* Hf2TiN3 [Immm]: PET-OMAD-S (machine-learned potential) (remark: without LO-TO splitting) ω$_{max}$(Γ) 591 cm⁻¹